[r2SCAN+rVV10] molybdenite (MoS₂) (P6₃/mmc, no. 194), Mo-site Mn (remark: this charge state isn't settled): Bader charge of the Mn atom in charge state +1 = 0.97 e